crystal	space group	case	method	result
Ti2Sn3	Cmce	-	r2SCAN	average volume per atom 20.9 Å3/atom
ThNi2	P6/mmm	-	PBE	ΔE_f -0.43 eV per atom
Rb5GdO4	P21/m	-	r2SCAN	theoretical bandgap energy 2.64 eV
Ca5Sb3F	Pnma	-	DD-RSH-CAM with spin-orbit coupling	theoretical bandgap energy 1.64 eV
LiNb2Se4	Pnnm	(100) surface, another cut	r2SCAN	surface energy γ 0.39 J/m²
Ir2Si	Fm-3m	-	PBE	theoretical bandgap energy 0.00 eV
In2ZrI6	P2_1/c	H interstitial defect	the study of a defect in HSE06 (on r2SCAN+rVV10's structures)	HSE06 donor charge transition level below the conduction band minimum 1.03 eV; defect acceptor ionization energy E_A − E_V calculated with HSE06 0.83 eV; min(E_T − E_V, E_C − E_T) for the deepest defect level in HSE06 0.83 eV
dimerized surface with HS–Si–Si(O)(O)–Cl units at an applied strain of −0.5%	-	-	r2SCAN ΔSCF with a full core hole	ΔBE(Si 2p, left atom) 0.76 eV
NaW2P3	P6_3/mmc	spin-restricted	PBE	ΔE_f -0.43 eV per atom
TlSbO3	Fd-3m	-	r2SCAN+rVV10	volumetric mass density 8.41 g/cm3; E_hull (compound itself excluded from the hull) 49 meV/atom; atomisation energy per atom 4.12 eV per atom
Rb2B2As2O7	R-3m	-	r2SCAN	high-frequency dielectric constant ε_∞ (r2SCAN) 3.14
half-Heusler MgNiBi	-	-	r2SCAN	volumetric mass density 8.14 g/cm3; E_hull (compound itself excluded from the hull) -22 meV/atom; atomisation energy per atom 3.09 eV per atom; density of states at the Fermi energy 0.48 per eV per atom
NbC/HfO2 (2.15 nm)/SiO2 (0.4 nm) stack with 1 Al and 2 Zr in the cap plane, 3 vacancies in the oxygen plane, 4 vacancies in the contact plane and 2 N in the second plane	-	-	drift-diffusion with the PBEsol/HSE06 barrier	transistor threshold voltage V_TH 0.629 V; channel charge Q_ch/q 1.38 10¹²/cm²
Hf2Bi	I4/mmm	-	r2SCAN+rVV10	volumetric mass density 13.66 g/cm3; E_hull (compound itself excluded from the hull) 77 meV/atom; atomisation energy per atom 5.47 eV per atom; density of states at the Fermi energy 0.74 per eV per atom
LaFeSi	P4/nmm	-	r2SCAN	ΔE_f -0.48 eV per atom
Zr2Os3Ir	R-3m	-	r2SCAN	ΔE_f -0.47 eV per atom